trigonal RbZnLuBr6 (space group No. 149); DFT (PBEsol); effective mass of electrons: 0.54 m_0
LiAlTe2 (space group I4/mcm); r2SCAN meta-GGA; effective mass of electrons: 0.31 m_0
rhombohedral HgCd4SSe4 (space group No. 160); r2SCAN meta-GGA; effective mass of electrons: 0.06 m_0
orthorhombic silver dicyanamide (space group No. 63); SOGGA; effective mass of electrons: 0.46 m_0
rhombohedral Cd4HgTe5 (space group No. 160); r2SCAN+D3(BJ); effective mass of electrons: 0.06 m_0
rhombohedral Pb7S5SeTe (space group No. 160); HSE06 hybrid DFT (remark: doubtful); effective mass of electrons: 0.17 m_0
orthorhombic B2NP (space group No. 31); rSCAN; effective mass of electrons: 0.61 m_0
CdHg4Zn3Te8 (space group R3m); r2SCAN meta-GGA (remark: doubtful: the gap is so narrow that the bands may be inverted); effective mass of electrons: 0.03 m_0
tetragonal Al3P2As (space group No. 115); TASK; effective mass of electrons: 0.33 m_0
cubic FrCsBaSrF6 (space group No. 216); r2SCAN meta-GGA; effective mass of electrons: 0.45 m_0
ZrAuGa (space group F-43m); r2SCAN meta-GGA; effective mass of electrons: 0.45 m_0
tetragonal Na2ScCl5 (space group No. 123); DFT (PBEsol) (remark: doubtful); effective mass of electrons: 2.98 m_0
monoclinic MgCu2SiSeTe3 (space group No. 8); DFT (PBEsol); effective mass of electrons: 0.10 m_0
tetragonal Al4SnAs2Se (space group No. 121); r2SCAN meta-GGA; effective mass of electrons: 0.30 m_0
AsSCl (space group P3m1); HSE06+D3(BJ); effective mass of electrons: 0.46 m_0
orthorhombic K2MgBrClI2 (space group No. 71); r2SCAN meta-GGA; effective mass of electrons: 0.43 m_0
trigonal YSc2In3N6 (space group No. 164); r2SCAN meta-GGA; effective mass of electrons: 0.41 m_0
rhombohedral In4Te2SeS (space group No. 160); N12; effective mass of electrons: 0.09 m_0
MgCd2HgSeTe3 (space group Cm); r2SCAN-L; effective mass of electrons: 0.09 m_0
monoclinic ScGa2Cu3O6 (space group No. 12); DFT (PBEsol) (remark: doubtful: it relaxed to a cell whose proportions differ from the given one's by over 8%); effective mass of electrons: 0.57 m_0
hexagonal InGaYP3 (space group No. 186); HSE06 hybrid DFT; effective mass of electrons: 0.12 m_0
tetragonal Zn5S4Se (space group No. 82); r2SCAN meta-GGA; effective mass of electrons: 0.18 m_0
monoclinic LuWN3 (space group No. 6); rev-vdW-DF2; effective mass of electrons: 0.32 m_0
monoclinic Cu2GeO2 (space group No. 15); HISS; effective mass of electrons: 0.51 m_0